1. trigonal Sc$_{2}$TiAs$_{3}$ (P$\bar{3}$m1): TM average DOS within approximately ±0.2 eV of the Fermi level 0.411 states/eV per atom
2. cubic Ag$_{3}$Cd (Pm$\bar{3}$m), cell parameters taken from Ag$_{3}$In: PBEsol average DOS within approximately ±0.2 eV of the Fermi level 0.270 states/eV per atom, modulus of rigidity (Hill average) 28.66 GPa, VRH Young's modulus 78.12 GPa, elastic tensor component C$_{11}$ 114.8 GPa, elastic tensor component C$_{12}$ 84.92 GPa, elastic tensor component C$_{44}$ 44.28 GPa
3. MnP-type WP, +1.5% strain applied along the [010] axis: r2SCAN average DOS within approximately ±0.2 eV of the Fermi level 0.376 states/eV per atom, energy relative to the unstrained structure 2.616 meV atom⁻¹, uniaxial normal stress (compression negative) 3.806 GPa
4. monoclinic Sc$_{3}$Ag$_{2}$Si$_{4}$ (C2/m), cell parameters taken from Sc$_{3}$Cu$_{2}$Si$_{4}$: PBEsol average DOS within approximately ±0.2 eV of the Fermi level 0.315 states/eV per atom
5. Pr2Fe2O3Se2 (I4/mmm), +1.5% biaxial strain in the (001) plane: LDA (VWN) average DOS within approximately ±0.2 eV of the Fermi level 2.948 states/eV per atom, spin polarization near the Fermi level 73.90 %, max. atomic spin moment m$_{s}$ 2.828 μB
6. VRh6In (P4/mmm): optB88-vdW average DOS within approximately ±0.2 eV of the Fermi level 0.978 states/eV per atom
7. cubic W$_{6}$NiGa (Pm$\bar{3}$), (110) in-plane biaxial strain of +3.6%: OFR2 average DOS within approximately ±0.2 eV of the Fermi level 0.621 states/eV per atom
8. hexagonal HfRuGe (P$\bar{6}$m2), cell parameters taken from NbRuGe: revTPSS average DOS within approximately ±0.2 eV of the Fermi level 0.737 states/eV per atom, mean Fermi speed 4.425 10⁵ m/s
9. monoclinic Y$_{3}$Sc$_{3}$C$_{2}$ (C2/m), C2/m-type order, 50% pairs of dissimilar atoms: r²SCAN+SOC average DOS within approximately ±0.2 eV of the Fermi level 0.994 states/eV per atom, energy difference ΔE with respect to the C2 ordered configuration -7.928 meV atom⁻¹
10. trigonal Pt$_{3}$Zn$_{2}$Sn (P$\bar{3}$m1): rMS-RPBEl average DOS within approximately ±0.2 eV of the Fermi level 0.401 states/eV per atom
11. ScMnPt4 (F-43m): LDA average DOS within approximately ±0.2 eV of the Fermi level 0.745 states/eV per atom, spin polarization near the Fermi level -36.50 %, max. atomic spin moment m$_{s}$ 3.936 μB
12. orthorhombic Na$_{2}$CuSbS$_{4}$ (Amm2), (001) in-plane biaxial strain of -1.5%: r2SCAN (remark: doubtful) average DOS within approximately ±0.2 eV of the Fermi level 0.607 states/eV per atom, energy relative to the unstrained structure 1.728 meV atom⁻¹